HSEsol run on Cd4Mg3ZnO8 (space group P1) (remark: doubtful: it includes the strain energy of another functional's geometry) finished: enthalpy of mixing ΔH_mix from the Cm end members CdZnO₂ and CdMgO₂ = -1.261 meV/atom